Computed values

O_C defect near the polar-face SiO2/4H-SiC interface, 0.1 Å into the amorphous SiO2 from interface 2, the C face, (000-1), of 4H-SiC against SiO2, at a site bonded to 4 Si / TASK (remark: one site in one model; the same calculation in HSE06 missed its lab check) / spacing of the (q/q−1) and (q+1/q) charge transition levels, U_eff = ε(q/q−1) − ε(q+1/q), at q = +1: 0.09 eV